First-principles data

cubic Ti5Ru3 (Im-3m) by PBEsol => formation energy per atom -0.53 eV per atom
rhombohedral Ru3Co2Si5 (R-3m) by r2SCAN => formation energy per atom -0.43 eV per atom
monoclinic Sc2In2Al3As7 (Cm) by PET-OMat-S (machine-learned potential) => formation energy per atom -0.40 eV per atom
rhombohedral InAl3N2As2 (R3m) by HSE06 (remark: doubtful: it includes the strain energy of another functional's geometry) => formation energy per atom -0.44 eV per atom
hexagonal TiMoMgC (P6_3mc) by LDA (remark: doubtful: it includes the strain energy of another functional's geometry) => formation energy per atom -0.32 eV per atom
monoclinic CoPt3Ni4 (C2/m) by r2SCAN+rVV10 (remark: doubtful: it includes the strain energy of another functional's geometry) => formation energy per atom -0.06 eV per atom
monoclinic SnZrS2Se2 (C2/m) by r2SCAN+D3(BJ) => formation energy per atom -1.06 eV per atom
TiWCN (R3m) by PBEsol => formation energy per atom -0.79 eV per atom